Simulation summary

* defect chalcopyrite HgAl2Se4: HSE06 hybrid DFT theoretical least direct gap 2.41 eV, theoretical band gap with spin-orbit coupling 2.28 eV, theoretical least direct gap with spin-orbit coupling 2.28 eV